Calculated properties

rev-vdW-DF2 run on SiH2Cl2* dissociation to SiHCl2* + H* at the (321) surface of molybdenum (remark: this method missed its lab check; it probably has a faster way to split; the saddle is mainly another motion than the bond's breaking; further bonds break past the saddle) finished: activation energy (Ea) relative to the adsorbed reactant state = 0.07 eV, energy of the activated complex relative to the reactant in the gas phase = -0.76 eV
r²SCAN+rVV10 run on single chromium adatom on suspended monolayer PtS2 (1T polytype) without defects, at the site where it adsorbs (remark: this method missed its lab check) finished: atom-to-midplane distance of the sheet = 2.57 Å
ωB97X-D3(BJ) run on gaseous GaOBr, name: bromooxogallium finished: ω_1 (harmonic, 4 modes in ascending order) = 150 cm-1, ω_2 (harmonic, 4 modes in ascending order) = 150 cm-1, ω_3 (harmonic, 4 modes in ascending order) = 334 cm-1, ω_4 (harmonic, 4 modes in ascending order) = 967 cm-1
ωB97M-V//ωB97X-D3(BJ) run on Se⁺ production in the gas phase through e⁻ + SeH → Se⁺ + H + 2e⁻ (remark: not checked against measurements) finished: minimum energy thermochemically required for the reaction at 0 K = 12.91 eV
transition-state theory on r²SCAN+rVV10 run on α-cristobalite SiO2(101) with 4.9 single silanols per nm², reaction O-SiMe2(NMe2)* + O3 → O-SiMe(NMe2)(CH2-OOOH)* (oxidant's insertion; following O-H* + SiMe2(NMe2)2 → O-SiMe2(NMe2)* + HNMe2; the grafted Si is bonded to one O of the surface), 1.63 nm² cell (remark: not checked against measurements; one determinant describes ozone poorly) finished: common logarithm of the barrier-crossing frequency per free site, in s⁻¹, from the gas at 1 Torr and 100 °C = -2.2, common logarithm of the barrier-crossing frequency per free site, in s⁻¹, from the gas at 1 Torr and 200 °C = -1.2, common logarithm of the barrier-crossing frequency per free site, in s⁻¹, from the gas at 1 Torr and 300 °C = -0.6, common logarithm of the barrier-crossing frequency per free site, in s⁻¹, from the gas at 1 Torr and 400 °C = -0.1
r²SCAN+rVV10//rev-vdW-DF2 run on BH2OC(CF3)(CHC(CF3)(O)) surface species on Cu(111) (remark: the same calculation in rev-vdW-DF2 missed its lab check on binding energies; some starts fell apart, so it may be short-lived) finished: harmonic Gibbs free energy of adsorption at 10 Pa and 200 °C = 0.36 eV, harmonic Gibbs free energy of adsorption at 10 Pa and 300 °C = 0.64 eV, harmonic Gibbs free energy of adsorption at 10 Pa and 400 °C = 0.93 eV
PBEsol on r²SCAN geometries run on cubic MgO (Fm-3m), struck O lattice atom, PKA bonded to 6 Mg, 184-atom supercell, T = 0 K, recoil about 3° off [211] and 33° from the direction to a bonded neighbor, impact parameter 1.1 Å with the Mg atom 1.8 Å ahead, single trajectory at a PKA energy of 74 eV (remark: not checked against measurements) finished: stored energy E_stored of the displacement damage after structural relaxation = 9.32 eV
rev-vdW-DF2 run on a 3-atom Sn cluster on graphene, lowest form found, unreacted with the surface (remark: the same calculation in r2SCAN+rVV10 missed its lab check) finished: Eb = [n E_adatom/slab − E_cluster/slab − (n − 1) E_slab]/n = 1.55 eV, E_detach (one atom to an isolated adatom) = 2.61 eV
HSE06+rVV10 on r²SCAN+rVV10 geometries run on one Mg atom on a substrate-free 1T-ZrS2 single layer with an isolated S vacancy in the upper atomic plane of S (remark: the same calculation in r2SCAN+rVV10 missed its lab check; a site away from the opening is lower) finished: binding strength at the deepest site, measured from the isolated atom (positive if bound) = 1.72 eV, energy at the most stable site relative to an adatom on the pristine sheet = -0.07 eV
harmonic transition-state theory on optB88-vdW//rev-vdW-DF2 run on SiH3Br_ads → SiH2Br_ads + H_ads on silicon-terminated Mo5Si3(110) (remark: the same calculation in rev-vdW-DF2 missed its lab check on barriers; the barrier may be too low, as DFT didn't follow the whole path; it probably has a faster way to split) finished: base-10 logarithm of the forward reaction rate constant in s⁻¹ at 200 °C = 12.7, base-10 logarithm of the forward reaction rate constant in s⁻¹ at 300 °C = 12.7, base-10 logarithm of the forward reaction rate constant in s⁻¹ at 400 °C = 12.7, log10 kb (s⁻¹ per site, unit coverages) at 300 °C = 5.9, reactive sticking coefficient at 300 °C (log10) = 0.0
one-shot HSE06 on r²SCAN+rVV10 orbitals and geometries run on free-standing (001) slab of antipolar orthorhombic (Pbca) HfO2 with 2 cation layers, bare slab, Miller indices for a 10.0 × 5.2 × 5.0 Å cell (remark: not checked against measurements) finished: ΔE_bulk of the parent phase relative to the m-phase (P21/c) = 56.9 meV per cation
HSE06 on r²SCAN geometries run on a-InGaZnO4 obtained at a quenching rate of 3 K ps⁻¹, Ga atom (bonded to 5 O at 1.86 to 2.07 Å), pristine, quenched model 4 (remark: such values missed their lab check; a learned potential made the glass) finished: NQCC C_Q for Ga-71 = -18.9 MHz